r2SCAN gives tetragonal Zn3Cu2Ta (P4/mmm, no. 123) a compression modulus of 149 GPa.
r2SCAN predicts that rhombohedral Ti5Si (R32, no. 155) has a compression modulus of 129 GPa.